Within RPBE on rescaled r2SCAN geometries, a S interstitial defect in Pd (Fm-3m, #225) (at 1 bar S2, assuming no compound formation) (remark: not checked against measurements; run without spin, though r2SCAN would give the crystal moments) is found to have a log₁₀ solubility of S (S/host atomic ratio) at 100 °C of -3.1, a log₁₀ solubility of S (S/host atomic ratio) at 400 °C of -4.1 and a log₁₀ solubility of S (S/host atomic ratio) at 800 °C of -4.5.